monoclinic HgMgZnS$_2$Se in Pm was studied in r²SCANh (remark: doubtful: it includes the strain energy of another functional's geometry), where its energy of mixing from HgZn2S2Se and HgMg2S2Se in the R3m structure equals 4.822 meV/atom.